Computed values

## monoclinic HfO$_2$(-111) hydroxylated to 2.3 bridged and 2.3 terminal OH groups/nm², surface Hf atom (bonded to 6 O, and to Si of the adsorbate; 1.8 Å below the adsorbate-free surface's top heavy atom) beside intact adsorbed SiF2, at a coverage of 0.76/nm²
r²SCAN ΔSCF on r²SCAN+rVV10 geometries results
remark: its lab check passed, but had no case like this; its calibration, in a metal, may not carry over; less sure for a transition metal in a compound
E$_B$(Hf 4f7/2) (adsorbate-free surface E$_{vac}$ = 0, calibrated to one experimental line): 21.17 eV